{"formula": "AlH₂(N(CH₃)₃)* → AlH(N(CH₃)₃)* + H* on Mo(110)", "xc": "r²SCAN+rVV10//rev-vdW-DF2", "remark": "the same calculation in rev-vdW-DF2 missed its lab check; no saddle, as the path falls straight to the products; further bonds break past the saddle; the top lies below the separated reactants or products", "barrier along the proposed path, relative to the adsorbed reactant [eV]": -0.01}